* Ta6NbC7 (R-3m, No. 166): WC density of states within about 0.4 eV of the Fermi level 0.321 states/eV per atom
* InAl3AsSb3 (R3m, No. 160): PBE energy of formation -0.2 eV per atom
* Pd2GeSi (Pmn2_1, No. 31), (100) biaxial strain, ε = +2%: LDA density of states within about 0.2 eV of the Fermi level 0.264 states/eV per atom
* Pd2TeSe3 (P2_1, No. 4), (010) biaxial strain, ε = -1.5%: PBEsol density of states within about 0.4 eV of the Fermi level 0.555 states/eV per atom, energy relative to the unstrained cell 2.966 meV/atom, mean in-plane stress, positive in tension -1.581 GPa
* Ti2Cl3I3 (Amm2, No. 38), +0.5% axial strain in the [100] direction: optB88-vdW (remark: doubtful) density of states within about 0.2 eV of the Fermi level 0.531 states/eV per atom
* Ca2BiTaO6 (P2_1/c, No. 14), external pressure of 16 GPa: PBE volume 13 Å³ per atom
* MgCdZn2O4 (Pm), +1.2% uniaxial strain along [010]: PBE computed band gap 0.8 eV
* Au3Cu3Bi2 (Amm2, No. 38): LDA energy of formation 0.1 eV per atom
* TmHo2Co2Ge7 (Amm2): PBE energy of formation -0.6 eV per atom
* CaC2-type barium peroxide, [100] axis strained by +2%, remaining dimensions unchanged: optB88-vdW computed band gap 2.4 eV
* IrCo3Si4 (R3, No. 146): GFN1-xTB (tight binding) lowest optical phonon at the zone centre (negative if imaginary) 123.4 cm⁻¹
* La2CoO4 (I4/mmm, No. 139), (001) biaxial strain, ε = -2.4%: PBEsol lattice constant a 3.675 Å, lattice constant c 12.94 Å, density 7.614 g/cm³, mean distance to the nearest neighbour 2.128 Å, shortest distance from O to its first shell of neighbours 1.838 Å, longest distance from O to its first shell of neighbours 2.390 Å